Simulation summary

orthorhombic CdGeAsP in I2_12_12_1, orthorhombic; HISS; energy of mixing from CdGeP2 and CdGeAs2 in the I-42d structure: 6.717 meV/atom